First-principles data

formula & symmetry & case & theory & remark & result & observed \\
\hline
PtTa2Se6 & - & Sn substituting for Ta in a sheet, 1 in 6 & r2SCAN+SOC & - & density of states within about 0.4 eV of the Fermi level 0.228 states/eV per atom & - \\
Ca2Ga2LaZn2 & R-3m, rhombohedral & - & HSE06 & - & theoretical band gap 0.0 eV & - \\
PdAuBi4 & P21/c & (010) surface, 10.2 Å film & HSE06 & - & density of states within about 0.2 eV of the Fermi level 0.350 states/eV per atom & - \\
BaCaSr4 & Amm2, orthorhombic & - & PET-OMAD-S (machine-learned potential) & - & formation energy 0.0 eV/atom & - \\
CrPd6V & P4/mmm, tetragonal & - & SOGGA & - & density of states within about 0.4 eV of the Fermi level 1.028 states/eV per atom; spin polarisation near the Fermi level 54.46 %; largest spin moment on one atom 3.051 μB & - \\
GeNbNi & I4/mmm, tetragonal & (001) surface plane, 6.4 Å thick film & PBEsol & - & surface energy 2.3 J/m2 & - \\
CaF4H2 & Fddd, orthorhombic & (010) surface plane, 7.5 Å thick film & HSE06 & - & theoretical band gap 9.0 eV & - \\
K5AuP2 & R-3m & (11-20) surface, 5.6 Å film & PET-OMat-S (machine-learned potential) & - & surface energy 0.2 J/m2 & - \\
InNi5Sn2 & Cmmm, orthorhombic & - & r2SCAN & - & lattice constant a 6.811 Å; lattice constant b 8.065 Å; lattice constant c 4.071 Å; density 9.588 g/cm³; mean distance to the nearest neighbour 2.576 Å; mean distance from In to its 12 nearest neighbours 2.751 Å & - \\
Br6KMgSb & P312, trigonal & - & PET-OMat-S (machine-learned potential) & - & bulk modulus 12 GPa & - \\
Ga2AlAsP2 & C2 & - & SevenNet-0 (machine-learned potential) & - & highest zone-centre vibration of the computed cell 274.4 cm⁻¹ & - \\
zinc-blende ZnS & F-43m & Sc substituting for Zn, 1 in 27 & HSE06 & doubtful: the k-mesh, or the interpolation on it, may be too coarse & theoretical widest gap near the Fermi level 3.131 eV; net spin moment of the cell 1 μB; largest spin moment on one atom 0.014 μB & undoped ZnS (zincblende, F-43m): band gap = 3.54 eV (300 K, direct) \\